{"compound": "trigonal MgBe2As2", "space_group": "P-3m1, No. 164", "method": "r2SCAN", "density ρ [g/cm^3]": 4.02, "energy relative to the most stable decomposition products [meV/atom]": -64, "cohesive energy [eV/atom]": 3.45}
{"compound": "trigonal BiThTe2", "space_group": "P-3m1, No. 164", "method": "HSE06", "theoretical band gap [eV]": 0.0}
{"compound": "tetragonal HgO", "measured": "HgO (Pnma): cohesive energy = 401.32 kJ/mol (298 K); HgO (montroydite, orthorhombic, Pnma): density = 11.14 g/cm³", "method": "r²SCAN+rVV10", "density ρ [g/cm^3]": 12.73, "energy relative to the most stable decomposition products [meV/atom]": 133, "cohesive energy [eV/atom]": 2.11, "total density of states (TDOS) at EF [per eV per atom]": 0.23}
{"compound": "PbBiO2I", "space_group": "Cmcm", "method": "r2SCAN", "volume [Å^3/atom]": 23}